Computed values

PET-OMat-S (machine-learned potential) run on SrMnTeO₆ (space group P312) finished: lowest zone-centre optic mode frequency (negative when imaginary) = 112.5 cm-1
r2SCAN+SOC run on Mg3Au (space group P63cm) finished: density of states within about 0.4 eV of the Fermi energy = 0.297 states/eV per atom
r2SCAN+rVV10 run on MgC₂ (space group P4₂/mnm), Rh incorporated on the Mg sublattice, 1 out of 16 finished: calculated widest band gap in the vicinity of the Fermi level = 1.560 eV, calculated E_gap (HOMO-LUMO) = 1.560 eV
LAK run on La₂Rh₃PdSn₂ (space group P3m1) finished: density of states within about 0.4 eV of the Fermi energy = 0.544 states/eV per atom
LDA run on B₄CO₄ (110) surface (space group I4̄), slab thickness = 16.1 Å (remark: doubtful: it includes the strain energy of another functional's geometry) finished: surface energy per unit area = 1.56 J/m2
PBEsol run on MgRhCoSi (110) surface (space group F4̄3m), slab thickness = 6.2 Å finished: WF = 4.28 eV
PBEsol run on SrNb₅O₈ (space group P4/m), Zr incorporated on the Nb sublattice (4-fold site), 1 out of 10 finished: ΔE_sub = 0.01 eV
r2SCAN+D3(BJ)-ATM run on ZnCdGa (space group P4/nmm) finished: density of states within about 0.4 eV of the Fermi energy = 0.308 states/eV per atom
PBEsol run on Rh₄Cu (110) surface (space group I4/m), slab thickness = 4.2 Å finished: surface energy per unit area = 2.99 J/m2
PBEsol run on YFeB (100) surface (space group P4/nmm), slab thickness = 12.3 Å finished: WF = 3.79 eV
PBEsol run on V₃Ru₂Fe₂ (0001) surface (space group R3̄m), slab thickness = 11.8 Å (remark: doubtful) finished: magnetic moment = 0.31 μB/atom
mBEEF run on Mg₄Ce₂PtNi (space group Pm) finished: max. atomic spin moment ms = 0.935 Bohr magnetons